Compound & Space group & Case & Theory & Result \\
\hline
Ti$_3$Ir$_4$In & P4/mmm & point defect Cd$_{In}$, 1/4 substitution & PBEsol & average DOS within approximately ±0.4 eV of the Fermi level 0.623 states/eV per atom \\
UPtAl & P-62m & In substituting for Al, 1 in 9 & rVV10 & average DOS within approximately ±0.4 eV of the Fermi level 1.605 states/eV per atom; spin polarisation of the electronic states near the Fermi level 62.56 %; total spin moment per cell 18.41 Bohr magnetons; largest single-site spin moment (m$_{max}$) 1.844 Bohr magnetons \\